formula; system; theory; remark; thermodynamic threshold energy at 0 K [eV]
GeBr₂⁺ + F + 2e⁻ channel in electron ionization of gaseous GeFBr₂; -; CCSD(T)//ωB97X-D3(BJ); not checked against measurements; 12.93
I⁻ formation from gaseous NI₂ by electron-induced ion-pair dissociation, leaving NI⁺; -; PBE0-D3(BJ)//ωB97X-D3(BJ); not checked against measurements; 8.25
gas-phase dissociative electron attachment e⁻ + GeMe3(NMe2) → GeMe2(NMe2) + CH3⁻; -; PBE0-D3(BJ)//ωB97X-D3(BJ); not checked against measurements; 3.24
gas-phase reaction e + AlH₃(AsH₃) → AlH₂(AsH₃) + H⁺ + 2e; -; PBE0-D3(BJ)//ωB97X-D3(BJ); not checked against measurements; 17.01
gas-phase ion-pair formation e⁻ + Fe(C2Me2)(CO)3 → Fe(CO)3⁻ + MeC≡CMe⁺ + e⁻; C2Me2: 2-butyne; B2GP-PLYP-D3(BJ)//ωB97X-D3(BJ); "not checked against measurements; the double hybrid and the other functionals disagree; a ground state's spin is unsure; spin-contaminated"; 10.79
the gas-phase dissociative ionization e⁻ + nPrCOOH → CH3CH2CH2CO2 + H⁺ + 2 e⁻; parent molecule: butyric acid; PBE0-D3(BJ)//ωB97X-D3(BJ); -; 18.07
the gas-phase dissociative electron attachment e⁻ + Si(OMe)2(OiPr) → Si(OMe)(OiPr)⁻ + OCH3; -; ωB97M-V//ωB97X-D3(BJ); not checked against measurements; 2.92
electron-attachment-induced C₂H₄ loss from gas-phase W(C₂H₄)(CO)₅ giving W(CO)₅⁻; -; r2SCAN-D4//ωB97X-D3(BJ); not checked against measurements; -0.95